Calculated properties

monoclinic Ag4TeSe2S3 (C2/m) was studied in HSE06, where its calculated electronic band gap equals 0.0 eV.
Within SevenNet-0 (machine-learned potential), La substituting for Sr in SrPt3P (C2/m) (1 in 6) is found to have a ΔE_sub of -1.1 eV.